Calculated properties

Crystal  Space group  Case  Functional  Remark  Result
AsITe  P21/m  +2.4% (100) biaxial strain  rev-vdW-DF2  doubtful  effective mass of electrons 0.18 mₑ
Sc3Ga3WO12  R3  -  HSE06 hybrid DFT  -  calculated bandgap 4.91 eV
Cu2Hf2In2SSe5  Pm  under uniaxial strain of -3% in the [100] direction  HSE06 hybrid DFT  -  calculated Eg^dir 0.931 eV
AuBaP  I-4m2  -  HSE06 hybrid DFT  -  ΔHf -0.89 eV per atom
O4PtSi2  P21/c  under uniaxial strain of -2% in the [100] direction  r²SCAN+rVV10  -  effective mass of electrons 0.66 mₑ
ClLuO4Sb2  P4/mmm  -  DFT (PBEsol)  -  lowest optical phonon frequency at Γ (imaginary shown as negative) 73.14 cm^-1
Ni2CuIn4  R-3m  on the lattice of Ni2CuSn4  AM05  -  N(E) within ~0.2 eV of EF 0.523 states/eV per atom
Au5Mn  Pmmn  +1.2% (100) biaxial strain  PBEsol+DMFT  -  largest persistent d-electron local moment in the paramagnet 3.910 μB; largest instantaneous d-electron local moment 3.990 μB